DFT results

| crystal | symmetry | theory | mean distance from the S site to its 6 nearest neighbours [Å] |
|---|---|---|---|
| Hf4Zr2CS5 | Cm | r²SCAN | 2.653 |
| Mg3ZnS4 | C2/m | GGA-PBEsol | 2.571 |